First-principles data

SrLaAgTe3 in C2/m was studied in r2SCAN+rVV10 shifted to the HSE06 gap, where its refractive index at 589 nm (at 33° from a) equals 3.26, its refractive index at 589 nm (along b) equals 3.31 and its refractive index at 589 nm (at 46° from c) equals 3.42. ZnRh2NiSc4 in No. 166 was studied in DFT-r2SCAN, where its interband ε2 (3 eV) equals 9.9 and its interband ε2 (5 eV) equals 10.